Calculated properties

formula & space group & case & method & density of electronic states g(E) within roughly 0.4 eV on either side of the Fermi level [states/eV per atom] \\
\hline
CaY$_2$Ag$_6$ & P6/mmm, No. 191 & neutral vacancy on the Y sublattice (VY), 27-atom cell & HSE & 0.464 \\
Hf$_2$FeSi$_2$ & C2/m, No. 12 & - & vdW-DF-cx & 0.563 \\
SnGe$_4$Si$_9$ & R3m, No. 160 & neutral vacancy on the Ge sublattice (VGe) (next to 1 Ge and 3 Si), 42-atom cell & GFN1-xTB (tight binding) & 0.258 \\
Mg$_2$La$_3$In & C2/m, No. 12 & Tl dopant on an In site (TlIn), 1 in 4 & GGA-PBEsol & 0.964 \\